Calculated properties

bare Cu(111), surface Cu atom (bonded to 9 Cu, and to C of the adsorbate; 0.1 Å above the adsorbate-free surface's top heavy atom; one of 5 alike) beside the adsorbed product of the step ZnEt* → Zn* + Et* (earlier: ZnEt2 dissociates at its bond to Et), coverage 1.14 per nm²; r2SCAN ΔSCF on r2SCAN+rVV10 geometries (remark: its lab check passed, but had no case like this; the product may have lower forms); EB(Cu 2p3/2) (EF = 0, calibrated to one experimental line): 932.64 eV; Cu 2p3/2 binding energy shift relative to the substrate peak: -0.17 eV; ΔBE_initial(Cu 2p3/2) vs. substrate peak: -0.15 eV; Cu 2p3/2 XPS shift due to final-state effects, measured from the substrate's own peak: -0.02 eV